| Crystal | Space group | System | Theory | Result |
|---|---|---|---|---|
| GaYN$_{2}$ | P4/mmm, no. 123 | - | PET-OMat-S (machine-learned potential) | VRH shear modulus G 106.4 GPa; aggregate Young's modulus Y (VRH) 256.8 GPa; single-crystal elastic constant C11 309.3 GPa; single-crystal elastic constant C12 43.20 GPa; single-crystal elastic constant C13 82.27 GPa; single-crystal elastic constant C33 281.1 GPa |
| In$_{3}$P$_{2}$As | P3m1, no. 156 | - | LDA | VRH shear modulus G 31.62 GPa; aggregate Young's modulus Y (VRH) 81.82 GPa; single-crystal elastic constant C11 115.1 GPa; single-crystal elastic constant C12 45.82 GPa; single-crystal elastic constant C13 37.71 GPa; single-crystal elastic constant C33 122.5 GPa |
| Al$_{8}$NaBa | Cmmm, no. 65 | - | PET-OMAD-S (machine-learned potential) | VRH shear modulus G 25.09 GPa; aggregate Young's modulus Y (VRH) 64.20 GPa; Poisson's ratio ν$_{H}$ in the Hill approximation 0.279; aggregate compressional wave velocity V$_{P}$ 5.382 km/s; polycrystalline shear wave velocity 2.979 km/s; Debye temperature from elastic constants 352.1 K |
| α-PbCsI$_{3}$ | - | - | PBE | VRH shear modulus G 6.58 GPa; aggregate Young's modulus Y (VRH) 17.20 GPa; single-crystal elastic constant C11 35.02 GPa; single-crystal elastic constant C12 4.71 GPa; single-crystal elastic constant C44 3.47 GPa |
| ordered AlP$_{0.25}$As$_{0.25}$Sb$_{0.5}$ | I$\bar{4}$, no. 82 | - | MACE-MPA-0 (machine-learned potential) | VRH shear modulus G 32.29 GPa; aggregate Young's modulus Y (VRH) 83.31 GPa; single-crystal elastic constant C11 93.34 GPa; single-crystal elastic constant C12 51.09 GPa; single-crystal elastic constant C13 52.61 GPa; single-crystal elastic constant C33 95.49 GPa |
| ZrSiS | P4/nmm | - | optB88-vdW | VRH shear modulus G 88.60 GPa; aggregate Young's modulus Y (VRH) 216.5 GPa; single-crystal elastic constant C11 251.0 GPa; single-crystal elastic constant C12 72.08 GPa; single-crystal elastic constant C13 77.78 GPa; single-crystal elastic constant C33 213.0 GPa |
| rocksalt YAs | - | - | PET-OMat-S (machine-learned potential) | VRH shear modulus G 48.58 GPa; aggregate Young's modulus Y (VRH) 119.5 GPa; single-crystal elastic constant C11 173.8 GPa; single-crystal elastic constant C12 23.83 GPa; single-crystal elastic constant C44 36.08 GPa |
| Co2PBi | P-6m2 | - | PET-OMat-S (machine-learned potential) | VRH shear modulus G 13.08 GPa; aggregate Young's modulus Y (VRH) 37.69 GPa; single-crystal elastic constant C11 167.4 GPa; single-crystal elastic constant C12 101.1 GPa; single-crystal elastic constant C13 88.62 GPa; single-crystal elastic constant C33 107.4 GPa |
| NiPdPtFe | Pmmm, no. 47 | - | EAM (force field) | VRH shear modulus G 52.18 GPa; aggregate Young's modulus Y (VRH) 143.7 GPa; Poisson's ratio ν$_{H}$ in the Hill approximation 0.377; aggregate compressional wave velocity V$_{P}$ 4.431 km/s; polycrystalline shear wave velocity 1.972 km/s; Debye temperature from elastic constants 282.7 K |
| Ba4CaO5 | I4/mmm | - | rigid-ion Morse (force field) | VRH shear modulus G 31.68 GPa; aggregate Young's modulus Y (VRH) 81.07 GPa; single-crystal elastic constant C11 99.56 GPa; single-crystal elastic constant C12 61.38 GPa; single-crystal elastic constant C13 19.92 GPa; single-crystal elastic constant C33 150.5 GPa |
| InAuBaAs$_{2}$ | P3m1, no. 156 | - | MACE-MPA-0 (machine-learned potential) | VRH shear modulus G 18.45 GPa; aggregate Young's modulus Y (VRH) 48.23 GPa; single-crystal elastic constant C11 84.93 GPa; single-crystal elastic constant C12 34.02 GPa; single-crystal elastic constant C13 25.80 GPa; single-crystal elastic constant C33 50.34 GPa |
| GeS | Fm$\bar{3}$m, no. 225 | on the lattice of GeSe | PBEsol | VRH shear modulus G 40.66 GPa; aggregate Young's modulus Y (VRH) 92.77 GPa; single-crystal elastic constant C11 117.3 GPa; single-crystal elastic constant C12 5.94 GPa; single-crystal elastic constant C44 32.88 GPa; Poisson's ratio ν$_{H}$ in the Hill approximation 0.141 |